Calculated properties

## GaSb/ZnTe interface, (110) orientation, at the in-plane lattice constant of InP0.5625Sb0.4375
HSE06 + SOC results
remark: this method failed a lab check: barrier for electrons
conduction band step from GaSb to ZnTe: 0.629 eV
experimental value: the interface of GaSb with ZnTe: conduction band offset = 1.25 eV (ZnTe's edge is the higher, (110) face, crystalline ZnTe on GaSb(110), photoemission)

## Cr(110)/NaTaO3(120)
r²SCAN+rVV10 results
interfacial spacing d: 1.22 angstrom